Calculated properties

Task: estimate the DFT (r2SCAN) result for the N<sub>i</sub>-N<sub>i</sub> associate in monoclinic hafnium oxide in P2<sub>1</sub>/c (-2 charge state, on the oxygen site with 3 hafnium neighbors between 2.04 and 2.14 Å) (remark: such values missed their lab check, which had only other elements).
Answer: ΔE<sub>B</sub>(Hf 4f) w.r.t. perfect bulk (initial-state approx., 1 atom, 1.9 Å from defect center) -0.28 eV, ΔE<sub>B</sub>(Hf 4f) w.r.t. perfect bulk (initial-state approx., 1 atom, 2.0 Å from defect center) -0.14 eV, ΔE<sub>B</sub>(Hf 4f) w.r.t. perfect bulk (initial-state approx., 1 atom, 2.3 Å from defect center) -0.35 eV, ΔE<sub>B</sub>(Hf 4f) w.r.t. perfect bulk (initial-state approx., 1 atom, 3.2 Å from defect center) -0.44 eV and ΔE<sub>B</sub>(Hf 4f) w.r.t. perfect bulk (initial-state approx., 1 atom, 3.3 Å from defect center) -0.54 eV

Q: What does DFT (r2SCAN) give for Ti on Hf's site in HfSiO4 in I41/amd (charge 0) (remark: such values missed their lab check, which had only other elements)?
A: The ΔE<sub>B</sub>(Hf 4f) w.r.t. perfect bulk (initial-state approx., 1 atom, 3.6 Å from defect center) is -0.04 eV.

Q: What does DFT (r2SCAN) give for the Ta<sub>Hf</sub> defect in ordered Hf<sub>0.5</sub>Zr<sub>0.5</sub>O<sub>2</sub> in Pc (ferroelectric orthorhombic phase with alternating (001) planes of Hf and Zr, q = +1) (remark: such values missed their lab check, which had only other elements; the frozen core may make Hf's shifts 10 to 20% too large)?
A: The initial-state E<sub>B</sub>(defective) − E<sub>B</sub>(pristine) for Hf 4f, averaged over 2 atoms 3.5 Å from the defect center is 0.15 eV and the ΔE<sub>B</sub>(Hf 4f) w.r.t. perfect bulk (initial-state approx., 1 atom, 3.8 Å from defect center) is 0.19 eV.